Simulation summary

When an ordered monolayer of the phosphonic acid C12H24F3O3P (R-PO(OH)2 → RPO3H* + ½ H2, R = 12,12,12-trifluorododecyl) on bare Cu(100) (4.51 molecules per nm², 2 per cell) is calculated with rev-vdW-DF2 (remark: not checked against measurements), the reaction energy per molecule (from the uncoated surface and the gas, negative if favourable) is -2.63 eV, the reaction energy per area (from the uncoated surface and the gas, negative if favourable) is -11.9 eV/nm² and the work function of the uncoated surface is 4.81 eV.